Ga vacancy with added H near the interface of amorphous SiO2 on β-Ga2O3(-201), at a depth of 2.5 Å inside the β-Ga₂O₃, measured from interface 1 by r2SCAN meta-GGA (remark: one site in one model; a metastable level in HSE06; includes a wider rearrangement of the stack; the same calculation in HSE06 missed its lab check) → thermodynamic transition level ε(0/-1) relative to the β-Ga₂O₃ VBM 1.62 eV
oxygen-vacancy–sulfur complex near the interface of a-Al₂O₃-capped β-Ga₂O₃(-201), at a depth of 1.1 Å inside the β-Ga₂O₃, measured from interface 1 by HSE06 hybrid DFT (remark: one site in one model; a metastable level; this method missed its lab check) → thermodynamic transition level ε(+2/+1) relative to the β-Ga₂O₃ VBM 1.93 eV, thermodynamic transition level ε(+1/0) relative to the β-Ga₂O₃ VBM 1.67 eV